## AlN(10-10), with one OH on each top Al and one H on each top N, after adsorbing 8.6 HCl per nm², reaction HCl(g) → HCl(surface, split or whole), periodic surface cell, 0.93 nm² in area
r2SCAN+rVV10 results
remark: not checked against measurements; a rebuilt layer, which a real surface needn't reach; the starting surface has a lower form
ΔE_r averaged over coverage from 0 to this value: -1.12 eV
ΔE_r averaged over the coverage interval starting at 6.5 nm⁻² and ending at this coverage: -0.62 eV